Q: What does hybrid DFT (HSE06) give for near-interface oxygen vacancy in a-ZrO2/a-Al2O3 (0.1 Å deep in the a-Al2O3 layer measured from interface 1, bonded to 1 Al and 2 Zr) (remark: one site in one model; a metastable level; the glass itself may hold the carrier; a nearby site is lower; a lower state of another sort isn't counted; this method missed its lab check)?
A: The vertical level above valence band of amorphous ZrO2 (charge 0 to -1) is 5.12 eV, the relaxation energy after the vertical transition (charge 0 to -1) is 0.73 eV, the vertical level above valence band of amorphous ZrO2 (charge -1 to 0) is 3.40 eV, the relaxation energy after the vertical transition (charge -1 to 0) is 0.98 eV and the mass-weighted displacement ΔQ between the charge states (0/-1) is 3.1 amu^½ Å.